mBJ predicts that monoclinic ZnSnO₂ (zinc tin oxide) in P2₁/m (remark: doubtful) has a harmonic mean of the directional hole effective masses of 1.496 m0.
r2SCAN predicts that tetragonal HfWO₅ (hafnium tungsten oxide) in I4mm (remark: doubtful) has a harmonic mean of the directional hole effective masses of 1.583 m0.
vdW-DF-cx predicts that Mg3Zn4S3Se4 in Imm2 (-3% biaxial strain in the (001) plane) has a harmonic mean of the directional hole effective masses of 0.435 m0, an E_strain of 8.858 meV atom⁻¹ and a direction-averaged in-plane stress σip (positive for tension) of -2.045 GPa.
SCAN predicts that orthorhombic titanium orthosilicate in Pmn2₁ (on the lattice of SnSiO4) has a harmonic mean of the directional hole effective masses of 1.635 m0.
PBE+D3(BJ) predicts that CsSrBr3 in P1 (at 2 GPa) (remark: doubtful) has a harmonic mean of the directional hole effective masses of 1.547 m0.
PBEsol predicts that InSc2N3 in P3m1 has a harmonic mean of the directional hole effective masses of 0.666 m0.
PBEsol predicts that trigonal AlInGa₂O₆ (aluminum indium gallium oxide) in P3̄m1 has a harmonic mean of the directional hole effective masses of 1.638 m0.
LDA (VWN) gives tetragonal BaAl₂HfO₆ (barium aluminum hafnium oxide) in P4/mmm a harmonic mean of the directional hole effective masses of 2.172 m0.
r2SCAN predicts that monoclinic O₄SiSn in P2₁ (+1.2% uniaxial strain along [100]) (remark: doubtful) has a harmonic mean of the directional hole effective masses of 4.512 m0.
PBE predicts that La2ScAlO6 in P-6m2 has a harmonic mean of the directional hole effective masses of 2.338 m0.
PBE predicts that monoclinic InGaAl₅As₇ (indium gallium aluminum arsenide) in Cm (+1% uniaxial strain along [010]) has a harmonic mean of the directional hole effective masses of 0.174 m0, an E_strain of 0.713 meV atom⁻¹ and a uniaxial normal stress (compression negative) of 0.956 GPa.
PBE gives hexagonal In₂MgO₆Si in P6̄m2 (on the lattice of MgIn2GeO6) (remark: doubtful: the gap is so narrow that the bands may be inverted) a harmonic mean of the directional hole effective masses of 8.751 m0.
In the lab, C (diamond, Fd-3m) shows a hole mass of 1.1 m_e (single crystal, effective mass from Hall data, natural p-type, Hall measurements). SCC-DFTB (tight binding) predicts that BC8 carbon (-1.2% biaxial strain in the (110) plane) has a harmonic mean of the directional hole effective masses of 0.628 m0.
PBEsol gives cubic cesium cadmium bromide in Pm3̄m (on the lattice of CsPbBr3) (remark: doubtful: the gap is so narrow that the bands may be inverted) a harmonic mean of the directional hole effective masses of 1.467 m0.
r2SCAN predicts that TiSi2O6 in C222 (+1.5% biaxial strain in the (001) plane) (remark: doubtful) has a harmonic mean of the directional hole effective masses of 2.247 m0.
r2SCAN predicts that trigonal KAgF₂ (potassium silver fluoride) in P3̄m1 (remark: doubtful) has a harmonic mean of the directional hole effective masses of 6.804 m0.